Simulation summary

## wurtzite ZnO, In_Zn–V_Zn center, charge +1, spin 1, about Cs symmetry, nucleus: Zn with 4 O at 1.94 to 2.00 Å, 2.0 Å from the atom with the most spin, mean of 2 alike, the higher in isotropic coupling's size of 2 such
PBEsol on HSE06 geometries results
zinc-67 nuclear quadrupole coupling constant (NQCC): 11.9 MHz
net spin within the atom's Voronoi cell: 0.018 electrons